Calculated properties

NbMo in #65 by PBE → electronic DOS in a window of about ±0.2 eV centered on the Fermi energy 0.647 states/eV per atom, avg. Fermi velocity v_F 7.411 10⁵ m/s
NbSiC2 in #160 by PBEsol → electronic DOS in a window of about ±0.2 eV centered on the Fermi energy 0.458 states/eV per atom, avg. Fermi velocity v_F 3.427 10⁵ m/s
(100)-oriented delta′-Ti2N surface, thickness t = 8.2 Å by AM05 → electronic DOS in a window of about ±0.2 eV centered on the Fermi energy 0.622 states/eV per atom
Ti3AlN4 in #156 by r²SCAN → electronic DOS in a window of about ±0.2 eV centered on the Fermi energy 0.571 states/eV per atom